First-principles data

Calculations on the (010) surface of Ta2As3P (Cm) (10.0 Å film) with r²SCAN (remark: doubtful: it includes the strain energy of another functional's geometry) yield a specific surface energy of 1.82 J/m^2. With GGA-PBEsol, we obtain for a (100)-oriented surface of orthorhombic CoNi2Al3 (No. 65) (t_film = 6.1 Å) a calculated Eg of 0.00 eV. With GGA-PBEsol, we obtain for a neutral Mo-site vacancy (VMo) (site 5 of 5) in orthorhombic WMo7N8 (No. 25) (32-site supercell, all Δμ = 0 relative to the elemental phases) a formation energy of 0.24 eV. With PET-OMAD-S (machine-learned potential), we obtain for monoclinic BiSbSTe2 (No. 8) an incompressibility of 31 GPa. With r²SCAN, we obtain for a (110)-oriented surface of cubic BAs (t_film = 8.4 Å) a calculated Eg of 0.70 eV. As measured, BAs (cubic, F-43m) has a band gap of 2.1 eV (single crystal, (110) face, approximate, interior of cleaved surface, p-type, possible tip-induced band bending, scanning tunnelling spectroscopy). With r2SCAN+rVV10, we obtain for a neutral Co-on-Ni antisite (CoNi) in trigonal Co2NiSi6 (No. 164) (36-site supercell, all Δμ = 0 relative to the elemental phases) (remark: doubtful: it includes the strain energy of another functional's geometry) a formation energy of -0.05 eV. With r²SCAN, we obtain for a Ge atom occupying a Si lattice site (GeSi) (site 2 of 2) in tetragonal Co4HfZrSi4 (No. 123) (12.5% Ge substitution) a unit-cell edge length a of 3.719 Å, a lattice parameter c of 9.613 Å, an average distance from the dopant site to its 5 nearest neighbors of 2.294 Å and a ΔV/V (per-atom volumes) of 0.989 %. Calculations on a (10-10)-oriented surface of 4H-ZnSe (No. 186) (t_film = 3.4 Å) with GGA-PBEsol yield an IP of 5.77 eV. When ZnSe (F-43m) is measured, the ionisation energy is 6.82 eV (vacuum-cleaved surface). Calculations on a (10-10)-oriented surface of trigonal YF3 (No. 164) (t_film = 13.6 Å) with PBE0@PBE yield an electron affinity χ of 0.97 eV. With SevenNet-0+D3(BJ) (machine-learned potential), we obtain for a neutral Hf-site vacancy (VHf) in monoclinic HfO2 (oxygen-rich, 24 atoms/cell) a formation energy of 5.51 eV. With rev-vdW-DF2, we obtain for a Mn atom occupying a Fe lattice site (MnFe) (next to 2 Co, 4 Fe and 6 Ni) in monoclinic Fe2CoNi2 (No. 8) (25% Mn substitution) (remark: doubtful: the average over energy may be far from the value at the Fermi level itself, and can even change the other way) an electronic DOS in a window of about ±0.4 eV centered on the Fermi energy of 1.221 states/eV per atom. With GGA-PBE, we obtain for a (110)-oriented surface of orthorhombic NiCu3 (No. 47) (t_film = 4.1 Å) a specific surface energy of 1.49 J/m^2. With GGA-PBEsol, we obtain for a (001)-oriented surface of bcc In (t_film = 9.5 Å) (remark: doubtful: it includes the strain energy of another functional's geometry) a specific surface energy of 0.51 J/m^2. As measured, In (I4/mmm) has a mean surface energy of 0.63 J/m² (generally measured just below the melting point). Calculations on a (100)-oriented surface of melilite-type La2Si3N4O3 (t_film = 11.7 Å) with GGA-PBE yield an IP of 3.89 eV. With LDA, we obtain for trigonal BeZn2S3 (No. 156) (remark: doubtful: it includes the strain energy of another functional's geometry) a formation energy per atom of -0.96 eV per atom. Calculations on a (010)-oriented surface of orthorhombic Li4AlTaO6 (No. 38) (t_film = 15.5 Å) with HSE06@PBE yield an IP of 6.37 eV. Calculations on a (001)-oriented surface of orthorhombic Sc2AlN3 (No. 71) (t_film = 9.2 Å) with GGA-PBE yield a mean nearest-neighbor separation of 2.059 Å, a film thickness t from the outermost nuclear positions of 7.450 Å and a shortest interatomic distance of 1.964 Å. With GGA-PBE, we obtain for a (11-20)-oriented surface of trigonal InGaP2 (No. 156) (t_film = 6.1 Å) a mean nearest-neighbor separation of 2.407 Å, a film thickness t from the outermost nuclear positions of 4.595 Å and a shortest interatomic distance of 2.326 Å. With LDA, we obtain for a 2D sheet of monoclinic Mo3S4Se2 (No. 8) (1L nanosheet) a cleavage energy of 0.29 J/m^2. With GGA-PBE, we obtain for a neutral Zr-on-Fe antisite (ZrFe) in cubic ZrNbFe4 (No. 216) (24 atoms/cell) an average outward relaxation of the first-neighbor shell around the defect of 0.088 Å and a maximum host-atom displacement Δr_max of 0.112 Å. With GGA-PBE, we obtain for a neutral Ag vacancy (site 2 of 2) in Ag2GaAlSe4 (I-4) (32-atom cell, from the pure elements) (remark: doubtful: it includes the strain energy of another functional's geometry) a formation energy of 0.52 eV. Calculations on theta-Al2O3 (C2/m) with PBE0@PBE yield a calculated direct band gap of 7.282 eV. When Al2O3 (α (sapphire), R-3c) is measured, the band gap is 8.8 eV. With GGA-PBEsol, we obtain for a film, in (010) orientation, of FeNiB2 (about 9 Å thick, orientation given in the ordered crystal's axes, with cobalt in place of the outermost iron) a work function of 5.22 eV. Calculations on zinc-blende SiSn with GGA-PBEsol yield a cell volume per atom of 26.9 Å^3/atom. With GGA-PBE, we obtain for trigonal CoCuSn2 (No. 164) an electronic DOS in a window of about ±0.2 eV centered on the Fermi energy of 0.635 states/eV per atom and a ⟨vF⟩ of 5.493 10⁵ m/s. With revPBE, we obtain for a (111)-oriented surface of cubic Co (No. 225) (t_film = 12.2 Å) (remark: doubtful: it includes the strain energy of another functional's geometry) a specific surface energy of 1.91 J/m^2. In the lab, Co (Fm-3m) shows a mean surface energy of 2.282 J/m² (high temperature, near melting point). With PBEsol+D3(BJ), we obtain for a sheet of LiOH (P4/nmm) (1 layer) a cleavage energy of 0.52 J/m^2. With GGA-PBE, we obtain for a (010)-oriented surface of monoclinic Bi4PO4Cl (No. 12) (t_film = 7.8 Å) a mean nearest-neighbor separation of 2.285 Å, a film thickness t from the outermost nuclear positions of 6.079 Å and a shortest interatomic distance of 2.091 Å. Calculations on Cu2CdSnS4 (Fmm2) with PET-OMAD-S (machine-learned potential) yield a cell volume per atom of 20.7 Å^3/atom. With MACE-MPA-0 (machine-learned potential), we obtain for Ta3ZrNb2N3 (Cm) a Hill shear modulus of 95.12 GPa, a Young's modulus E in the Hill approximation of 254.5 GPa, an ω_max(Γ) of the simulation cell of 557.6 cm^-1, a ΔH_mix relative to TaNbN (P31m) and TaZrN (P31m) of -8.675 meV per atom, a Voigt-Reuss-Hill Poisson ratio ν_VRH of 0.338 and a polycrystalline longitudinal sound velocity of 5.847 km s⁻¹. Calculations on hexagonal WS2 (No. 194) with GGA-PBE yield a calculated Eg of 0.88 eV. When it is measured, the band gap is 1.3 eV (approximate). Calculations on a film, in (110) orientation, of PdNi3 (roughly 8 Å in thickness, a {111} face of the cubic parent, outermost palladium substituted with gold) with GGA-PBE yield a magnetization M of 0.53 Bohr magnetons per atom.